Simulation summary

| Compound | System | Method | Remark | Core-level Hf 4f7/2 binding energy (from the vacuum level of the adsorbate-free surface, calibrated to one measured line) [eV] |
|---|---|---|---|---|
| amorphous HfO₂ surface at a coverage of 6.7 OH per nm² | surface Hf atom (bonded to 6 O, and to N of the adsorbate; 3.2 Å below the adsorbate-free surface's top heavy atom) beside intact adsorbed pyridine, surface coverage 0.84 nm⁻² | r²SCAN ΔSCF on r²SCAN+rVV10 geometries | its lab check passed, but had no case like this; one small patch, and a learned potential made the glass; its calibration, in a metal, may not carry over; less sure for a transition metal in a compound | 20.78 |